With DFT-r2SCAN, we obtain for Zn<sub>4</sub>Mg<sub>5</sub>Ca<sub>2</sub> (space group Immm) a computed energy gap of 0.00 eV. With DFT-r2SCAN, we obtain for Zr6ZnTe2 (space group P-62m) a computed energy gap of 0.00 eV. With DFT-r2SCAN, we obtain for AlGa<sub>4</sub>Ir<sub>5</sub> (space group P4/mmm) a computed energy gap of 0.00 eV. Calculations on OsPbBr<sub>6</sub> (space group C2/c) with DFT-HSE06 yield a computed energy gap of 1.52 eV.